DFT results

* amorphous oxide of In and Zn in the atomic ratio 1:3, Zn atom (bonded to 4 O and 1 H; to 4 O without the defect; 1.74 Å from the defect) at an O vacancy holding two H (charge +2; as one H on metal and a hydroxyl; the missing O was bonded to 3 In and 1 Zn; nearest metals Zn at 1.7 Å, In at 2.0 Å, In at 2.6 Å, In at 3.0 Å and In at 3.6 Å): DFT-r2SCAN (remark: such values missed their lab check; a learned potential made the glass) quadrupole coupling C_Q of ⁶⁷Zn 20.9 MHz, field-gradient asymmetry η 0.47
* amorphous In-Ga-Zn oxide (In:Ga:Zn = 4:1:1), Zn atom (bonded to 4 O at 1.84 to 2.05 Å), defect-free, quenched sample 6: LAK on r²SCAN geometries (remark: such values missed their lab check; a learned potential made the glass) quadrupole coupling C_Q of ⁶⁷Zn -28.6 MHz
* amorphous In-Ga-Zn oxide (In:Ga:Zn = 1:3:2), Zn atom (bonded to 4 O; 3.07 Å from the defect) at an O vacancy (charge +2; the missing O was bonded to 1 In, 2 Ga and 1 Zn; nearest metals In at 2.1 Å, Zn at 2.3 Å, Ga at 2.4 Å, Ga at 2.4 Å and In at 2.8 Å): HSE06 on r²SCAN geometries (remark: such values missed their lab check; a learned potential made the glass) quadrupole coupling C_Q of ⁶⁷Zn 19.3 MHz
* amorphous In-Ga-Zn oxide (In:Ga:Zn = 2:1:3), Zn atom (bonded to 4 O; 2.83 Å from the defect) at an O vacancy holding two H (charge +2; as one H on metal and a hydroxyl; the missing O was bonded to 2 In and 2 Zn; nearest metals In at 2.1 Å, In at 2.2 Å, Zn at 2.6 Å, Zn at 3.1 Å and Zn at 3.2 Å): DFT-r2SCAN (remark: such values missed their lab check; a learned potential made the glass) quadrupole coupling C_Q of ⁶⁷Zn 15.4 MHz, field-gradient asymmetry η 0.35
* amorphous In-Zn oxide (In:Zn = 1:5), Zn atom (bonded to 4 O; 3.72 Å from the defect) at interstitial H (charge -1; as H on metal; nearest metals Zn at 1.7 Å, Zn at 1.7 Å, Zn at 2.1 Å, Zn at 2.6 Å and In at 3.1 Å): HSE06 on r²SCAN geometries (remark: such values missed their lab check; a learned potential made the glass; usually not the lowest form at this charge) quadrupole coupling C_Q of ⁶⁷Zn 24.3 MHz
* amorphous oxide of Ga and Zn in the atomic ratio 1:2, Zn atom (bonded to 4 O; 2.54 Å from the defect) at interstitial H (charge -1; as a hydroxyl; nearest metals Zn at 2.4 Å, Zn at 2.5 Å, Ga at 2.6 Å, Zn at 2.7 Å and Ga at 3.2 Å): DFT-r2SCAN (remark: such values missed their lab check; a learned potential made the glass; the structure isn't a minimum in HSE06; metals trap two of the electrons, and in HSE06 such forms are almost never as stable as charge +1; includes a lasting rearrangement of the glass) quadrupole coupling C_Q of ⁶⁷Zn -33.9 MHz, field-gradient asymmetry η 0.42
* amorphous oxide of Ga and Zn in the atomic ratio 1:1, Zn atom (neighbours O at 1.91, 1.92, 1.99 and 2.13 Å; nearest metal Zn at 2.77 Å; 3.87 Å from the defect) at an O vacancy (charge +2; the missing O was bonded to 3 Ga; nearest metals Ga at 1.8 Å, Ga at 2.2 Å, Ga at 2.5 Å, Zn at 2.9 Å and Zn at 3.8 Å): LAK on r²SCAN geometries (remark: such values missed their lab check; a learned potential made the glass; includes a lasting rearrangement of the glass) quadrupole coupling C_Q of ⁶⁷Zn 23.0 MHz, field-gradient asymmetry η 0.55
* amorphous In-Ga-Zn oxide (In:Ga:Zn = 5:1:6), Zn atom (bonded to 4 O; 3.09 Å from the defect) at an O vacancy holding one H (charge +1; as H on metal; the missing O was bonded to 1 In and 2 Zn; nearest metals Zn at 1.9 Å, Zn at 2.0 Å, In at 2.3 Å, Zn at 2.8 Å and Zn at 3.1 Å): LAK on r²SCAN geometries (remark: such values missed their lab check; a learned potential made the glass; includes a lasting rearrangement of the glass) quadrupole coupling C_Q of ⁶⁷Zn 22.2 MHz
* amorphous oxide of In and Zn in the atomic ratio 1:2, Zn atom (bonded to 4 O at 1.90 to 2.20 Å), sample 3, generated by quenching, no defect introduced: r²SCAN with semicore states (remark: such values missed their lab check; a learned potential made the glass) quadrupole coupling C_Q of ⁶⁷Zn -26.7 MHz
* amorphous In-Ga-Zn oxide (In:Ga:Zn = 1:1:4), Zn atom (with a share of the trapped electrons; neighbours O at 1.97, 2.05 and 2.07 Å; nearest metal Zn at 2.50 Å; 1.58 Å from the defect) at an O vacancy with one H 2.9 Å away (charge -1; as H on metal; the missing O was bonded to 4 Zn; the metals nearest to the vacant site are Zn at 1.1 Å, Zn at 1.6 Å, Zn at 2.2 Å, Zn at 3.2 Å and Zn at 3.3 Å): LAK on r²SCAN geometries (remark: such values missed their lab check; a learned potential made the glass; metals trap two of the electrons, and in HSE06 such forms are almost never as stable as charge +1; includes a lasting rearrangement of the glass) quadrupole coupling C_Q of ⁶⁷Zn -12.3 MHz, field-gradient asymmetry η 0.09
* amorphous oxide of In and Zn in the atomic ratio 2:1, Zn atom (bonded to 4 O; 3.72 Å from the defect) at interstitial H (charge -1; as H on metal; nearest metals Zn at 2.0 Å, In at 2.0 Å, Zn at 2.0 Å, Zn at 2.3 Å and Zn at 3.1 Å): DFT-r2SCAN (remark: such values missed their lab check; a learned potential made the glass; it may ionize in a larger cell; usually not the lowest form at this charge) quadrupole coupling C_Q of ⁶⁷Zn 20.8 MHz, field-gradient asymmetry η 0.77
* amorphous oxide of Ga and Zn in the atomic ratio 1:5, Zn atom (bonded to 4 O at 1.94 to 1.97 Å), sample 7, generated by quenching, no defect introduced: r²SCAN with semicore states (remark: such values missed their lab check; a learned potential made the glass) quadrupole coupling C_Q of ⁶⁷Zn -10.4 MHz
* amorphous InGaZnO_x (In/Ga/Zn molar ratio 1/4/1), Zn atom (bonded to 4 O; 2.25 Å from the defect) at an O vacancy holding two H (charge 0; as two H on metals; the missing O was bonded to 1 In, 1 Ga and 1 Zn; nearest metals Zn at 2.1 Å, Ga at 2.2 Å, In at 2.6 Å, Ga at 2.8 Å and Zn at 3.1 Å): HSE06 on r²SCAN geometries (remark: such values missed their lab check; a learned potential made the glass) quadrupole coupling C_Q of ⁶⁷Zn 14.1 MHz
* amorphous InGaZnO_x (In/Ga/Zn molar ratio 2/1/2), Zn atom (bonded to 4 O at 1.91 to 2.02 Å) (the 2nd highest in coupling of 3 such), sample 6, generated by quenching, no defect introduced: r²SCAN with semicore states (remark: such values missed their lab check; a learned potential made the glass) quadrupole coupling C_Q of ⁶⁷Zn 16.8 MHz
* amorphous InGaZnO_x (In/Ga/Zn molar ratio 2/3/1), Zn atom (bonded to 4 O; to 5 O without the defect; 2.26 Å from the defect) at an O vacancy (charge +2; the missing O was bonded to 2 In and 2 Zn; nearest metals In at 1.8 Å, Zn at 2.0 Å, Zn at 2.3 Å, In at 3.0 Å and Ga at 3.3 Å): LAK on r²SCAN geometries (remark: such values missed their lab check; a learned potential made the glass) quadrupole coupling C_Q of ⁶⁷Zn 48.2 MHz
* amorphous oxide of Ga and Zn in the atomic ratio 2:1, Zn atom (bonded to 5 O; to 6 O without the defect; 3.01 Å from the defect) at an O vacancy holding two H (charge 0; as two H on metals; the missing O was bonded to 2 Ga and 2 Zn; nearest metals Ga at 2.2 Å, Ga at 2.4 Å, Zn at 2.5 Å, Zn at 2.6 Å and Ga at 3.6 Å): HSE06 on r²SCAN geometries (remark: such values missed their lab check; a learned potential made the glass) quadrupole coupling C_Q of ⁶⁷Zn 21.2 MHz